Within r2SCAN meta-GGA, a Zn atom (bonded to 4 O; 3.42 Å from the defect) at an O vacancy (charge +2; the missing O was bonded to 4 Zn; nearest metals Zn at 2.1 Å, Zn at 2.6 Å, Zn at 2.7 Å, Zn at 2.8 Å and Zn at 3.4 Å) in amorphous Ga-Zn oxide (Ga:Zn = 1:5) (remark: such values missed their lab check; a learned potential made the glass; the sign means little, as η is near 1) is found to have a ⁶⁷Zn C_Q of 19.3 MHz and an EFG asymmetry parameter η of 0.90.
A Zn atom (bonded to 4 O at 1.90 to 2.09 Å) in amorphous Ga-Zn-O with Ga:Zn = 1:1 (quenched, defect-free, sample ID 6) was studied in LAK on r²SCAN geometries (remark: such values missed their lab check; a learned potential made the glass), where its ⁶⁷Zn C_Q equals 19.5 MHz.
Within LAK on r²SCAN geometries, a Zn atom (bonded to 4 O at 1.97 to 2.06 Å) in amorphous Ga-Zn oxide (Ga:Zn = 1:2) (defect-free, quenched sample 3) (remark: such values missed their lab check; a learned potential made the glass) is found to have a ⁶⁷Zn C_Q of 17.5 MHz.
Within r2SCAN meta-GGA, a Zn atom (bonded to 4 O; to 5 O without the defect; 3.35 Å from the defect) at interstitial H (charge -1; as a hydroxyl; nearest metals Zn at 2.5 Å, Zn at 2.7 Å, In at 2.8 Å, Zn at 2.8 Å and In at 3.1 Å) in amorphous In-Zn oxide (In:Zn = 1:2) (remark: such values missed their lab check; a learned potential made the glass; it may ionize in a larger cell; metals trap two of the electrons, and in HSE06 such forms are almost never as stable as charge +1; includes a lasting rearrangement of the glass) is found to have a ⁶⁷Zn C_Q of 24.7 MHz and an EFG asymmetry parameter η of 0.79.
A Zn atom (bonded to 4 O; 3.19 Å from the defect) at interstitial H (charge -1; as a hydroxyl; nearest metals Ga at 2.3 Å, In at 2.7 Å, Zn at 2.7 Å, In at 2.9 Å and In at 3.0 Å) in amorphous 2:1:3 indium-gallium-zinc oxide was studied in LAK on r²SCAN geometries (remark: such values missed their lab check; a learned potential made the glass; the structure isn't a minimum in HSE06; it may ionize in a larger cell; metals trap two of the electrons, and in HSE06 such forms are almost never as stable as charge +1), where its ⁶⁷Zn C_Q equals 22.9 MHz.
Within r2SCAN meta-GGA, a Zn atom (bonded to 4 O; 3.37 Å from the defect) at an O vacancy (charge +2; the missing O was bonded to 1 In and 2 Zn; nearest metals In at 2.1 Å, Zn at 2.3 Å, Zn at 2.4 Å, Zn at 3.1 Å and Zn at 3.1 Å) in amorphous In-Zn-O with In:Zn = 1:5 (remark: such values missed their lab check; a learned potential made the glass; the sign means little, as η is near 1) is found to have a ⁶⁷Zn C_Q of -13.3 MHz and an EFG asymmetry parameter η of 0.92.